First-principles data

- YRhPdGe2 (P4/nmm): r2SCAN mean Bader charge (Y) 1.80 e, mean Bader charge (Rh) -0.71 e, mean Bader charge (Pd) -1.03 e, mean Bader charge (Ge) -0.03 e
- monoclinic RbGdW2O8 (C2/c, No. 15): r2SCAN energy of formation -2.75 eV/atom
- monoclinic MnFeSi2 (P21, No. 4): r2SCAN nearest neighbours (Fe–Si) 2.26 Å, nearest neighbours (Mn–Si) 2.30 Å
- orthorhombic Zr3NbC4 (Cmmm, No. 65): r2SCAN interband ε2 (3 eV) 14, interband ε2 (5 eV) 11